First-principles data

With DFT (r2SCAN), we obtain for CsLiZnF4 (space group P4/mmm) a conduction-band effective mass of 0.55 m_e.
With DFT (r2SCAN), we obtain for ordered Na0.25Rb0.75H (space group C2) a conduction-band effective mass of 0.53 m_e.
Calculations on PbSrHfSnO6 (space group Pmmm) (keeping the BaSrHfSnO6 lattice) with r2SCAN+rVV10 (remark: doubtful) yield a conduction-band effective mass of 0.53 m_e.
With PBEsol+D3, we obtain for Mg2CdZnO4 (space group Pm) a conduction-band effective mass of 0.24 m_e.
Calculations on ordered Cs0.5Rb0.5Ga3 (space group Cm) with DFT-PBEsol (remark: doubtful: the gap is so narrow that the bands may be inverted) yield a conduction-band effective mass of 0.46 m_e.
With mBJ, we obtain for Y3In4N7 (space group C2/m) a conduction-band effective mass of 0.23 m_e.
With DFT-PBEsol, we obtain for Sb2O5 (space group P2_1/c) (-0.8% (100) biaxial strain) (remark: doubtful: this method may have relaxed the cell to another structure than the given one) a conduction-band effective mass of 0.20 m_e.
With DFT-PBEsol, we obtain for Zn5S2Se2Te (space group I-4m2) a conduction-band effective mass of 0.11 m_e.
Calculations on LuBiAl2O6 (space group Fm-3m) with DFT-PBE yield a conduction-band effective mass of 0.24 m_e.
With TPSS, we obtain for Pb2TiSnO6 (space group Pmm2) a conduction-band effective mass of 0.35 m_e.
With PBEsol+D3, we obtain for HgZn4Se4Te (space group Imm2) a conduction-band effective mass of 0.07 m_e.
Calculations on HfZrS2Se2 (space group Cm) (+2.25% strain applied along the [001] axis) with PBE+D3(BJ) yield a conduction-band effective mass of 0.49 m_e.
With DFT-PBEsol, we obtain for InGaO3 (space group Cm) (+2% strain applied along the [010] axis) a conduction-band effective mass of 0.18 m_e.
Calculations on B2Al2N3P (space group Pm) with WC (remark: doubtful) yield a conduction-band effective mass of 0.45 m_e.
With DFT-PBEsol, we obtain for B6N5P (space group Cm) (+2% (010) biaxial strain) a conduction-band effective mass of 0.45 m_e.
Calculations on Cd6Se5Te (space group R3) with r2SCAN+D3(BJ) yield a conduction-band effective mass of 0.10 m_e.
With DFT (r2SCAN), we obtain for Na2BiSbO6 (space group R3) a conduction-band effective mass of 0.45 m_e.
Calculations on CuPt-type In0.5Ga0.5P (+1.5% strain applied along the [0001] axis) with revPBE+D3(BJ) yield a conduction-band effective mass of 0.09 m_e. Measurements on In0.5Ga0.5P (partially ordered, R3m) find an electron mass of 0.08 m_e (film, from linear shift of interface free-electron to acceptor line in GaAs/In0.5Ga0.5P heterostructure, magneto-photoluminescence).
With DFT-PBEsol, we obtain for HfZr2TiO8 (space group Cmm2) (remark: doubtful) a conduction-band effective mass of 1.21 m_e.
Calculations on M'-YTaO4 (space group P2/c) (+2% biaxial strain in the (100) plane) with DFT-PBEsol (remark: doubtful: the differences between the cells may be largely numerical noise or rounding) yield a conduction-band effective mass of 1.75 m_e.
With revPBE+D3, we obtain for alpha-LiBO2 a conduction-band effective mass of 0.64 m_e.
With r2SCAN+rVV10, we obtain for ZnCdGa4Se8 (space group C2) (keeping the ZnCdAl4Se8 lattice) a conduction-band effective mass of 0.16 m_e.
Calculations on Zr2HfO6 (space group P-3m1) (keeping the Zr2TiO6 lattice) with LAK yield a conduction-band effective mass of 0.92 m_e.
With DFT-PBE, we obtain for Pb2ZrTiO6 (space group Amm2) (remark: doubtful) a conduction-band effective mass of 0.52 m_e.